Q: What does DD-r2SCAN give for Si<sub>Zr</sub> in baddeleyite (O<sub>2</sub>Zr) (spin magnetic moments of 1 and 0 μB in charge states +1 and 0, respectively, metastable in charge state 0) (remark: it has rearranged away from the named sites; the host also self-traps holes; such values missed their lab check)?
A: The vertical transition energy for radiative hole capture, initial charge state 0 is 0.11 eV and the optical ionization energy (vertical) for hole detrapping from charge +1 is 3.03 eV.

Task: estimate the rev-vdW-DF2//r2SCAN+rVV10 result for the reaction Zn* + F* + CH4(g) → Zn(CH3)* + HF(g) at the added Zn atom (originally bonded to 5 F) on ZnF<sub>2</sub>(110) slab with one more ZnF<sub>2</sub> unit (1.65 nm² surface cell) (remark: not checked against measurements).
Answer: reaction energy of the ligand's uptake 0.96 eV

Q: What does LAK + Boltzmann transport with a constant mean free path give for Pt2NiGe in Fmmm (r2SCAN structure, axes a < b < c) (remark: not checked against measurements)?
A: The transverse orbital magnetoresistance Δρ/ρ at Bλ = 100 T nm (averaged over three axes) is 3.8 %, the transverse orbital magnetoresistance Δρ/ρ at Bλ = 1000 T nm (averaged over three axes) is 94 %, the orbital Δρ/ρ (B ∥ I, three-axis average, Bℓ = 100 T nm) is 1.6 % and the orbital Δρ/ρ (B ∥ I, three-axis average, Bℓ = 1000 T nm) is 21 %.

Task: estimate the r²SCAN result for N at the coincidence interface of Ir(111) with N-terminated wurtzite AlN(000-1) (one impurity atom per 0.77 nm², near-coincidence match of 4:3 surface cells, in-plane rotation 30°, misfit accommodated by straining AlN 1% and 1%) (remark: this method missed its lab check; an idealized interface, with no sites tried inside the AlN; includes a transfer of charge that parted faces wouldn't have).
Answer: Rice-Wang change in work of separation per solute atom, solute on the AlN fracture surface (negative if embrittling) -1.01 eV and W<sub>sep</sub>(segregated) − W<sub>sep</sub>(clean) per unit area, solute on the AlN fracture surface -0.21 J/m²

Task: estimate the scalar-relativistic r2SCAN result for an isolated Fe⁰–Kr⁰ atom pair (lowest electronic state identified).
Answer: energy difference ΔE between the second-lowest and lowest electronic configurations found at a separation of 2 Å 0.16 eV, energy difference ΔE between the second-lowest and lowest electronic configurations found at a separation of 2.2 Å 0.14 eV, energy difference ΔE between the second-lowest and lowest electronic configurations found at a separation of 2.4 Å 0.13 eV, energy difference ΔE between the second-lowest and lowest electronic configurations found at a separation of 2.6 Å 0.13 eV, energy difference ΔE between the second-lowest and lowest electronic configurations found at a separation of 2.8 Å 0.13 eV and energy difference ΔE between the second-lowest and lowest electronic configurations found at a separation of 3 Å 0.13 eV

Task: estimate the CCSD(T)//PBE0-D3(BJ) result for the gas-phase reaction Hacac → CH3C(O)CHCCH2 + H2O (Hacac: acetylacetone (enol)) (remark: not checked against measurements).
Answer: enthalpy of reaction at 298 K 160.8 kJ/mol

Q: What does ωB97M-V//ωB97X-D3(BJ) give for gaseous Ti(OH) (name: hydroxotitanium)?
A: The titanium 4s content of the orbital containing the added electron in the relaxed negative ion is 78 %, the weight of the relaxed anion's excess-electron orbital outside the span of the occupied free-atom shells is 17 % and the r<sub>rms</sub> of the extra electron's orbital in the relaxed anion is 2.7 Å.

Q: What does optB86b-vdW on r2SCAN geometries give for dissolved W in V2N in P-31m (rich limits set by the pure elements or spontaneous vacancies, ignoring other compounds) (remark: not checked against measurements; this route is in doubt)?
A: The equilibrium E<sub>a</sub> for interstitial diffusion from the ground-state site, V-rich is 6.73 eV and the equilibrium E<sub>a</sub> for interstitial diffusion from the ground-state site, N-rich is 8.37 eV.

Q: What does scalar-relativistic r2SCAN give for an isolated pair of neutral He and Al atoms (lowest electronic state found)?
A: The energy difference ΔE between the second-lowest and lowest electronic configurations found at a separation of 0.07 Å is 0.96 eV, the energy difference ΔE between the second-lowest and lowest electronic configurations found at a separation of 0.1 Å is 0.69 eV, the energy difference ΔE between the second-lowest and lowest electronic configurations found at a separation of 0.125 Å is 0.68 eV, the energy difference ΔE between the second-lowest and lowest electronic configurations found at a separation of 0.15 Å is 0.75 eV, the energy difference ΔE between the second-lowest and lowest electronic configurations found at a separation of 0.2 Å is 0.92 eV and the energy difference ΔE between the second-lowest and lowest electronic configurations found at a separation of 0.3 Å is 0.99 eV.

Task: estimate the HSE06-D3//r2SCAN+rVV10 result for N<sub>2</sub>H<sub>4</sub> on (2×1) Si<sub>0.5</sub>Ge<sub>0.5</sub>(100) with the dimer dangling bonds saturated by hydrogen, one H per dimer atom (molecularly adsorbed at 0.82 per nm²) (remark: not checked against measurements; one random arrangement of the alloy).
Answer: adsorption energy (negative if bound) -0.34 eV

Q: What does HSE give for an interstitial H defect in the near-interface region of a SiO<sub>2</sub>/4H-SiC(1-100) stack (site in a-SiO<sub>2</sub> at 5.6 Å from interface no. 2, bound to 1 O in the +1 state and to 1 Si in the -1 state) (remark: one site in one model; the H stays a proton, with its electrons on the stack's own atoms)?
A: The M<sub>tot</sub> (spin) for charge state 0 is 1 μ_B, the nearest-neighbor distance of the H atom, to O, charge state 0 is 0.959 Å, the intrinsic atomic orbital (IAO) partial charge of H in charge state 0 is 0.41 e and the Hirshfeld spin population of the most spin-polarized atom, Si, charge state 0 is 0.61 μ_B.

Q: What does RPBE//rev-vdW-DF2 give for *CH<sub>3</sub>C(C)C(CH)(CH<sub>3</sub>)O → *CH<sub>3</sub>C(C)C(C)(CH<sub>3</sub>)O + *H over Ru(0001)?
A: The transition-state energy relative to the adsorbed reactant is 0.32 eV.